Calculated properties

actinium aluminum telluride (Ac$_3$AlTe$_6$) (P2$_1$2$_1$2)
functional: r²SCAN
electronic contribution to the dielectric constant from r2SCAN: 8.40